HSE06 run on SiO2 film on (1-100)-oriented 4H-SiC, Si atom (bonded to 4 O at 1.60 to 1.64 Å; 4.8 Å from the defect's centre; 4.0 Å into the amorphous SiO2 from the other interface) at interstitial C (charge 0; 5.7 Å into the amorphous SiO2 from the interface) in a stack (remark: one small model of the interface) finished: intrinsic-atomic-orbital (IAO) charge of Si (ground state) = 1.85 e